Simulation summary

HCO adsorbed on Mo(321) with a precoverage of 3.0 (CH3)3CN nm⁻², supercell area of 1.67 nm² | RPBE//rev-vdW-DF2 (remark: the same calculation in rev-vdW-DF2 missed its lab check on clean surfaces; the layer has a lower arrangement that the search missed; the search may have missed a lower arrangement of the layer; the clean surface's cell may differ in width) | adsorption energy difference from the bare surface (positive if weaker): 0.32 eV